Calculated properties

According to r²SCAN0, CaFe2O4-type MgAl2O4 has a theoretical least direct gap of 8.76 eV, a density of 4.03 g/cm³ and an energy above competing phases of 90 meV/atom. Experiment gives MgAl2O4 (Fd-3m) a density of 3.6 g/cm³.

According to HSE06, Sr4SnN4 (P-1) has a theoretical least direct gap of 1.76 eV.

At the r2SCAN level, ZnTa2O6 (P42/mnm) shows a shear modulus of 91 GPa and a Young's modulus of 237 GPa.

At the perturbation theory (r²SCAN) level, CaCuSF (P4/nmm) (temperature: 300, bands: hse06, carriers: electrons, doping: 19) shows an electronic permittivity, as AMSET was given it of 5.1.

According to PBEsol, ordered Hf0.8Zr0.2N (I4/m) has a density of 12.66 g/cm³, an energy above competing phases of 22 meV/atom and a states at Fermi level of 0.31 per eV per atom.

At the HSE06 level, Bi2Te2O7 (C2/m) shows a theoretical least direct gap of 4.15 eV, a theoretical band gap with spin-orbit coupling of 3.43 eV, a density of 6.73 g/cm³ and an energy above competing phases of 34 meV/atom.

At the r²SCAN+rVV10 level, MgSeO4 (Cmcm) shows a shear modulus of 49 GPa and a Young's modulus of 120 GPa.

At the Boltzmann equation in r²SCAN+rVV10 level, Ge2Te3 (C2/c) (temperature: 300) (remark: relaxed again to a volume 9% smaller than its try's) shows a mean lattice thermal conductivity at 300 K by the Boltzmann equation in r2SCAN of 0.57 W/(m K), a lattice thermal conductivity in r2SCAN at 300 K in the worst direction of 0.39 W/(m K), a ratio of the lattice thermal conductivity in r2SCAN at 300 K in the best direction to that in the worst of 1.8, a mean width of the phonons, as a share of their frequency, in r2SCAN at 300 K of 2.1 % and a share of the lattice thermal conductivity that is tunnelling between modes at 300 K by the Boltzmann equation in r2SCAN of 12.61 %.

At the r²SCAN's bands fitted to HSE06's (with spin-orbit coupling) level, CsGaS2-mC16 shows a band gap of the bands used, in HSE06 with spin-orbit coupling of 4.29 eV.

At the r2SCAN level, Sc2In4O9 (P-3c1) shows a bulk modulus of 181 GPa.

According to r2SCAN, YSc3Ni4 (R-3m) has a bulk modulus of 95 GPa.

At the r2SCAN level, Ruddlesden-Popper Ba2ZrO4 (I4/mmm) shows a density of 6.02 g/cm³, an energy above competing phases of -9 meV/atom and a cohesive energy of 6.40 eV/atom.

According to Boltzmann equation in PET-MAD, on a structure that the potential relaxed and DFT didn't, baddeleyite-type NbON (P21/c) (temperature: 300) has a mean lattice thermal conductivity at 300 K by the Boltzmann equation in a learned potential of 18.72 W/(m K), a lattice thermal conductivity in its best direction at 300 K by the Boltzmann equation in a learned potential of 19.89 W/(m K), a lattice thermal conductivity in its worst direction at 300 K by the Boltzmann equation in a learned potential of 17.55 W/(m K), a ratio of the best direction's lattice thermal conductivity to the worst's at 300 K by the Boltzmann equation in a learned potential of 1.13, a mean lattice thermal conductivity with one isotope of each element at 300 K by the Boltzmann equation in a learned potential of 18.73 W/(m K) and a mean width of the phonons, as a share of their frequency, at 300 K by the Boltzmann equation in a learned potential of 1.06 %.

At the r2SCAN level, PrRhBr (P-3m1) shows a volume of 29.0 Å³ per atom.

According to r²SCAN+rVV10, CsCl-type PbSe has a net moment of 0.00 μB per atom.

According to r2SCAN, SiSe (C2/m) has a net moment of 0.00 μB per atom.

At the PBEsol level, Ti2Ag (I4/mmm) shows a resistivity at 300 K of 24.6 μΩ cm.

According to r²SCAN+rVV10, K3GdI6 (P21/c) has a density of 4.03 g/cm³, an energy above competing phases of 13 meV/atom and a cohesive energy of 3.24 eV/atom.

According to r2SCAN, TiV2Mn (Immm) has a volume of 13.2 Å³ per atom.

At the r²SCAN with the coupling to phonons level, W3CoB3 (Cmcm) shows a Sommerfeld coefficient γ in r2SCAN of 8.72 mJ/(mol K²).

At the r2SCAN level, the Sc3TaCo4 (111) surface (P4/mmm) shows a surface energy of 2.15 J/m².

According to r²SCAN+rVV10, YTaO4 (I41/amd) has a bulk modulus of 143 GPa.

According to r²SCAN+rVV10, InNbS2 (P-6m2) has a density of 5.72 g/cm³, an energy above competing phases of 31 meV/atom, a cohesive energy of 4.92 eV/atom and a states at Fermi level of 0.31 per eV per atom.

According to HSE06, AgCu2PS4 (Pmn21) has a theoretical band gap of 2.43 eV.

At the r2SCAN level, the Ba2CaO3 (10-12) surface (P-3m1) shows a surface energy of 0.39 J/m².

At the a thermal average over PBEsol's bands (fitted to HSE06's) level, LaZnPO (P4/nmm) shows an electrons' conductivity mass on HSE06's bands of 0.272 mₑ.

According to DD-RSH-CAM with spin-orbit coupling, GaAlN2 (Pna21) has a theoretical band gap of 5.05 eV.

According to r²SCAN+rVV10, Tl2MnSnSe4 (I-42m) has a bulk modulus of 32 GPa.

According to DD-r²SCANH with spin-orbit coupling, K3SbS4 (I-43m) has a theoretical band gap of 4.40 eV.

According to PBEsol, La3Rh4Ge4 (Immm) has a density of 8.47 g/cm³, an energy above competing phases of -1 meV/atom and a states at Fermi level of 0.50 per eV per atom. Experiment gives La3Rh4Ge4 (Immm) a density of 8.32 g/cm³ (U3Ni4Si4 type).

At the r2SCAN level, the ErZnAl (11-24) surface (P63/mmc) shows a work function of 3.74 eV.

At the an optimally tuned hybrid with spin-orbit coupling level, BaLa2PdO5 (P4/mbm) shows a theoretical band gap of 4.60 eV.